Computed values

Within rev-vdW-DF2, the elementary step CH3CH2I* → C2H5* + I* on EtCp-covered Ir(111) (1.9 EtCp nm⁻²) (slab area 1.61 × 10⁻¹⁴ cm² per cell) (remark: further bonds break past the saddle) is found to have a transition-state C–I bond length for the bond being broken of 2.66 Å, a TS imaginary mode frequency with a frozen slab (absolute value) of 122 cm^-1, a Q_ads^TS (Bader, net) of 0.07 e and a change in forward activation energy on including zero-point energy of -0.13 eV.